Calculated properties

DFT (PBEsol) predicts that Ca12N4As3P (space group Pm) has an E_form of -1.17 eV atom⁻¹.
TPSS gives N7Sc6Y (space group #166) (remark: doubtful: it includes the strain energy of another functional's geometry) an E_form of -1.97 eV atom⁻¹.
MACE-MPA-0 (machine-learned potential) gives O4STeZn6 (space group #8) an E_form of -1.15 eV atom⁻¹.
SevenNet-0+D3(BJ) (machine-learned potential) predicts that 2H-SnS2 (space group P-3m1) has an E_form of -0.54 eV atom⁻¹. When it is measured, the formation enthalpy is -167.4 kJ/mol (298 K).
DFT (PBE) gives B31 NiSi an E_form of -0.48 eV atom⁻¹. In experiments on it, the formation enthalpy is -20.6 kcal/mol (298 K).
DFT (r2SCAN) predicts that wurtzite CSi (remark: doubtful: it includes the strain energy of another functional's geometry) has an E_form of -0.35 eV atom⁻¹. As measured, CSi (phase not stated) has a formation enthalpy of -65.3 kJ/mol, or -0.338 eV/atom (298 K, marked uncertain).
DFT (PBE) predicts that an atomically thin sheet of S2Se4Sn3 (space group #12) (layer count 1) (remark: doubtful: it includes the strain energy of another functional's geometry) has an E_form of -0.34 eV atom⁻¹.
DFT (PBEsol) predicts that Al4In2O12W (space group #1) has an E_form of -2.44 eV atom⁻¹.
DFT (PBE) gives In5P3As2 (space group I-4m2) an E_form of -0.24 eV atom⁻¹.
MACE-MPA-0 (machine-learned potential) predicts that Al5In2 (space group #166) has an E_form of 0.14 eV atom⁻¹.
DFT-LDA gives GeSi3Ti4 (space group #65) an E_form of -0.60 eV atom⁻¹.
DFT-LDA gives CuGe2InO6 (space group #146) (remark: doubtful: it includes the strain energy of another functional's geometry) an E_form of -1.71 eV atom⁻¹.
DFT (PBEsol) predicts that GeO4Ti (space group #65) has an E_form of -2.45 eV atom⁻¹.
SevenNet-0 (machine-learned potential) gives A15 SbTa3 an E_form of -0.11 eV atom⁻¹.
DFT (PBEsol) gives Hg2SeTe (space group #26) (remark: doubtful) an E_form of -0.14 eV atom⁻¹.
DFT-LDA gives a sheet of Cd2AsBr (space group R3m) (1 layer) (remark: doubtful: it includes the strain energy of another functional's geometry) an E_form of -0.27 eV atom⁻¹.
DFT (PBE) gives NiCuAl (space group P3m1) (remark: doubtful: it includes the strain energy of another functional's geometry) an E_form of -0.22 eV atom⁻¹.
MACE-MPA-0 (machine-learned potential) gives AgBaGeLiSe4 (space group #82) an E_form of -0.94 eV atom⁻¹.
SCAN gives AgLa3S7Si (space group #173) an E_form of -1.88 eV atom⁻¹.
DFT (PBE) gives Ca2TiSnO6 (space group P4/mmm) an E_form of -2.58 eV atom⁻¹.
PBE+D3 predicts that Al3InSb4 (space group P-43m) has an E_form of -0.15 eV atom⁻¹.
MACE-MPA-0 (machine-learned potential) predicts that O2STeZr2 (space group #4) has an E_form of -2.27 eV atom⁻¹.
PBE+D3(BJ) predicts that an atomically thin sheet of GaInS2 (space group #160) (layer count 1) has an E_form of -0.59 eV atom⁻¹.
MACE-MPA-0 (machine-learned potential) gives NbGa3 (space group I4/mmm) an E_form of -0.31 eV atom⁻¹.